Simulation summary

crystal, symmetry, case, method, electron affinity [eV]
SrCu2O3, Cmmm, "(101) surface, ending in SrCu2O3 over SrCu2O3, from the bulk band edges", r2SCAN, 3.3